Computed values

calcium silver germanide CaAg6Ge2 (space group P-3m1, no. 164), (01-13) facet by r²SCAN+rVV10 => E_vac − E_F 4.09 eV